monoclinic ordered Na0.5Li0.5AuPbTe2 in P2, -3% uniaxial strain along [100], other dimensions held by DD-r²SCANH => calculated band gap 1.4 eV